Crystal; System; Functional; Remark; Initial-state ΔBE(Zn 1s) vs. the Zn mean in the defect-free film [eV]; Initial-state ΔBE(Zn 1s) vs. the same atom without the defect [eV]
reduced-density amorphous InGaZnO4 (ρ = 5.53 g cm⁻³); "Zn atom (bonded to 4 O; 2.51 Å from the defect) at interstitial H (charge -1; as a hydroxyl; nearest metals Zn at 2.5 Å, Ga at 2.6 Å, In at 2.7 Å, Zn at 2.8 Å and Ga at 3.0 Å)"; r²SCAN; "not checked against measurements; a learned potential made the glass; the structure isn't a minimum in HSE06; metals trap two of the electrons, and in HSE06 such forms are almost never as stable as charge +1; includes a lasting rearrangement of the glass; without the cell's charged background, about 0.2 eV higher per unit of positive charge; with the core hole its sign may differ"; 0.31; 0.39